crystal & symmetry & system & functional & remark & result \\
\hline
the aqueous conversion of [Ta(HPO4)(OH)3(H2O)2] (distorted octahedral, singlet, ligand bound by 1 phosphoryl O, protonated at phosphoryl O) to [Ta(HPO4)(OH)3(H2O)] (octahedral, singlet, ligand bound by 2 phosphoryl O, protonated at phosphoryl O) & - & balanced by liquid water; ligand, in any protonation state: phosphate & ωB97M-V/SMD//B3LYP-D4 with no outer waters & not checked against measurements & standard Gibbs free energy change at 25 °C -7.0 kJ mol⁻¹ \\
Rh-Al compound RhAl & Pm-3m, no. 221 & brittle cleavage parallel to the (110) crystallographic plane & DFT-r2SCAN & this method missed its lab check; leaves out plastic flow and lattice trapping & mode I Griffith fracture toughness 1.14 MPa m^0.5 \\
Si-N bond-breaking reaction in wet etching of silicon nitride by aqueous F⁻ (cluster model Si(NH$_2$)$_2$F-NHSiH$_3$) & - & no further explicit waters, etchant at 1 mol/L, associative path & ωB97M-V/SMD//B3LYP-D4 & this method missed its lab check; with so few waters the separated reactants lie too high, so the etchant seems too reactive & electronic energy of the reactant complex relative to the isolated reactants -26.7 kJ mol⁻¹; electronic energy ΔE of the first TS (formation of the silicon-fluorine bond) with the isolated reactants as zero -14.2 kJ mol⁻¹; E$_{elec}$ rel. to isolated reactants (INT, adduct) -92.3 kJ mol⁻¹; ΔE(TS2, Si–N cleavage) relative to separated reactants 51.0 kJ mol⁻¹; electronic energy of the post-reaction complex with respect to the separated reactants 22.5 kJ mol⁻¹ \\
In-Ga-O in the amorphous phase (In:Ga at. ratio 1:1) & - & In atom (neighbours O at 2.03, 2.07 and 2.08 Å; nearest metal Ga at 2.93 Å; 1.49 Å from the defect) with the most spin in its sphere at an O vacancy (charge +1; the missing O was bonded to 1 In and 2 Ga; nearest metals In at 1.5 Å, Ga at 1.8 Å, Ga at 3.5 Å, Ga at 3.5 Å and In at 3.5 Å) & HSE06 on r2SCAN geometries & not checked against measurements; a learned potential made the glass; this method's Ga and In couplings were 30 to 70% too small in two measured radicals; the isotropic part lacks core polarization; this form is never the stable one in HSE06 & isotropic hyperfine constant A$_{iso}$ of ¹¹⁵In 2443 MHz; weakest principal hyperfine coupling to the indium-115 nucleus 2334 MHz; ¹¹⁵In A-tensor principal value (middle by absolute value) 2341 MHz; A$_{max}$(¹¹⁵In) (hyperfine principal value of largest magnitude) 2652 MHz \\
C11b MoSi2(110) / C11b WSi2(110) junction & - & listed bottom to top, strain ≤ 0.2%, close-packed rows parallel & DFT-r2SCAN & this method missed its lab check; an idealized interface & adhesion energy of WSi$_2$ on MoSi$_2$ 4.70 J/m2 \\
rearranged amorphous Si$_3$N$_4$ with F and NH & - & one impact of a neutral 25 eV Ar atom, incident along the normal, on a line that passes 0.33 Å from H 1.0 Å below the top and 0.78 Å from N 1.8 Å below the top, slab at 0 K, at the moment of the greatest force on the projectile & r2SCAN molecular dynamics & one trajectory, not a mean; a learned potential made the glass & force on the incident particle 16.0 eV/Å; separation between the projectile and its nearest H neighbour 1.75 Å; instantaneous penetration depth of the projectile from the topmost host atom (negative above it) 0.33 Å \\
surface-bound Al(N(CH$_3$)$_2$)3 on RuAl(100) with aluminum termination & - & - & rev-vdW-DF2 & this method missed its lab check on binding energies & free energy of adsorption with harmonic vibrational contributions at 200 °C and 10 Pa -1.38 eV; free energy of adsorption with harmonic vibrational contributions at 300 °C and 10 Pa -1.06 eV; free energy of adsorption with harmonic vibrational contributions at 400 °C and 10 Pa -0.74 eV \\
bcc Mo(110) roughened by a two-layer-high mound of about one monolayer of its own atoms & - & 112 Å² surface supercell & PBEsol + Boltzmann transport & the same calculation in r2SCAN missed its lab check & 1 - p (0 for a specular surface) 0.774; surface-scattering contribution to the resistivity–thickness product per surface, thick-film limit, averaged over current directions 7.94 μΩ cm nm; thickness-normalized surface resistivity contribution, Δρ·t per surface, thick film, [001] current direction 9.09 μΩ cm nm; thickness-normalized surface resistivity contribution, Δρ·t per surface, thick film, [1-10] current direction 6.77 μΩ cm nm \\
Ca-Ag compound Ca$_3$Ag$_8$ & Im-3m, no. 229 & structure optimized with r2SCAN & LAK & - & ballistic conductance per unit area across the (001) plane 0.377 ×10¹⁵ S/m²; ballistic conductance per unit area across the (110) plane 0.383 ×10¹⁵ S/m²; ballistic conductance per unit area across the (111) plane 0.387 ×10¹⁵ S/m² \\
conversion of adsorbed N(CH$_3$)$_2$ and adsorbed oxygen into adsorbed CH$_3$NCH$_2$ and adsorbed OH on Ru(0001) & - & - & r2SCAN+rVV10//rev-vdW-DF2 & the same calculation in rev-vdW-DF2 missed its lab check & transition-state energy relative to the separately adsorbed reactants 1.44 eV \\
the reaction SiH2OH* → SiH2* + OH* on Si-terminated tetragonal WSi2(112) & - & - & optB88-vdW//rev-vdW-DF2 & the same calculation in rev-vdW-DF2 missed its lab check & transition-state energy relative to the adsorbed reactant 0.08 eV \\
clean Cu(111) surface & - & reaction Si2Cl6 → Si2Cl5* + Cl* at a full inhibitor layer of butanethiol (bound by BuSH → C4H9S* + ½ H2; 6.1 per nm²), less one molecule per cell,, A = 1.48 nm² per cell & optB88-vdW//r2SCAN+rVV10 & not checked against measurements; the inhibitors move aside, over an unknown barrier & transition-state level, with the zero of energy at the separated reactants 1.22 eV; activation barrier relative to the adsorbed state 2.03 eV; shift of the transition-state energy by the inhibitor, inhibited less uninhibited surface, each at its best site 1.09 eV; E(adsorbed products) − E(separated reactants) 1.18 eV \\